Simulation summary

crystal	symmetry	case	functional	remark	result
HfO2 in the tetragonal P42/nmc structure with Sc replacing 6.25% of the cations, charge-balanced by vacancies on 1.56% of the O sites	-	Hf30Sc2O63 SQS supercell, one configuration, matched to the polar phase's (111) plane at -2% biaxial strain, own lowest-energy orientation	LDA	not checked against measurements	orientationally averaged ε_∞ 5.14
decomposition of surface-bound PFO to surface-bound PF and oxygen adatom on Rh(211)	-	-	RPBE//rev-vdW-DF2	the barrier may be too low, as DFT didn't follow the whole path	energy barrier for the surface reaction from the adsorbed initial state 0.84 eV
bare Ru(0001) surface	-	ordered monolayer of the carboxylic acid C12H24O3 (R-COOH → RCOO* + ½ H2, R = 11-hydroxyundecyl)	r²SCAN+rVV10 on rev-vdW-DF2 geometries	not checked against measurements; a small difference, which magnifies errors	differential reaction energy per molecule from 3.97 to 4.54 molecules/nm² (negative = favorable) -3.0 eV; differential reaction energy per molecule from 4.54 to 5.29 molecules/nm² (negative = favorable) -1.5 eV
Hf0.5Zr0.5O2 with the monoclinic P21/c structure and 6.25% cationic substitution by Si	-	Hf15Zr15Si2O64 SQS supercell, one configuration, matched to the polar phase's (111) plane at -1% biaxial strain, own lowest-energy orientation	r²SCAN+rVV10	not checked against measurements; the monoclinic phase is strongly distorted	pseudocubic short-axis length 5.027 Å; pseudocubic lattice parameter b_pc, with a_pc ≤ b_pc ≤ c_pc 5.157 Å; longest pseudocubic axis 5.379 Å
two-atom system of uncharged Zr and Ba in free space	-	ΔE = E_pair − ΣE_atom, lowest electronic state identified	scalar-relativistic PBE0	not checked against measurements	pair potential V(r) at r = 2.4 Å -0.359 eV; pair potential V(r) at r = 2.6 Å -0.959 eV
cubic Ru9Zn7Sb8	Fm-3m, no. 225	DFT-r2SCAN optimised crystal structure	r²SCAN with spin–orbit coupling	-	ballistic conductance per unit area across the (001) plane 0.190 ×10¹⁵ S/m²; ballistic conductance per unit area across the (110) plane 0.186 ×10¹⁵ S/m²; ballistic conductance per unit area across the (111) plane 0.191 ×10¹⁵ S/m²
gaseous RhH2Cl	-	name: chlorodihydridorhodium	B2GP-PLYP-D3(BJ)//ωB97X-D3(BJ)	not checked against measurements; a species has a lower, rearranged form	first vertical ionization energy 9.51 eV; electron affinity at the fixed neutral geometry 1.29 eV; electron affinity E(optimized neutral) − E(optimized anion) 2.38 eV
amorphous In-Ga-Zn oxide (In:Ga:Zn = 3:1:1)	-	O atom (bonded to 2 In and 1 Ga at 1.81 to 2.17 Å), defect-free, quenched sample 4	HSE06 on r²SCAN geometries	such values missed their lab check; a learned potential made the glass; the sign means little, as η is near 1	¹⁷O C_Q 4.00 MHz
layered hexagonal Al0.83Sc0.17N doped with 8.33 cat% Ga, held flat	-	0 GPa, Al36Sc8Ga4N48 quasirandom supercell, single configuration	HSE06 on r²SCAN+rVV10 geometries	this method missed its lab check	calculated E_gap (counting any defect levels) 3.52 eV
tetragonal Ta4N3	I4/mmm, no. 139	vacancy-mediated migration of Ru, alloy with ordered site occupancy, diffusing atom at a Ta lattice site, forming a pair with a missing Ta atom	RPBE on r²SCAN geometries	the same calculation in r2SCAN missed its lab check	extrinsic diffusion activation energy (fixed vacancy concentration) 3.33 eV
silicon (100) surface in the 2×1 reconstruction with one fluorine atom at each end of every dimer	-	etch step (*Si)SiF3 + Cl2(g) → *SiCl + SiClF3(g) (Cl2 breaking the last Si-Si back bond; once the site has reacted with 2 F2), simulation cell of 1.18 nm²	HSE06-D3(BJ)//r²SCAN+rVV10	its k-points omit Γ, so the gap may be too wide; may include the relief of strain in an etched pit	calculated band gap E_g of the thin slab after reaction (surface states included, any gas-phase product removed) 2.03 eV; highest occupied energy level of the slab relative to vacuum after the reaction step and removal of any gaseous product -7.16 eV; slab LUMO energy vs. vacuum after reaction, with any gas-phase product removed -5.12 eV
two-atom system of uncharged Cr and La in free space	-	lowest state found, a positive value means La is the positive end of the dipole	scalar-relativistic r²SCAN	-	dipole moment at a separation of 0.3 Å 2.09 D; dipole moment at a separation of 0.35 Å 1.60 D; dipole moment at a separation of 0.4 Å -2.16 D; dipole moment at a separation of 0.45 Å 0.44 D; dipole moment at a separation of 0.5 Å -0.24 D; dipole moment at a separation of 0.6 Å 1.37 D